## PtAl2/O-terminated diamond(111)
DFT-r2SCAN results
interface energy: -6.27 J/m²

## TiSi/Ge(111)
DFT-r2SCAN results
interface energy: 0.71 J/m²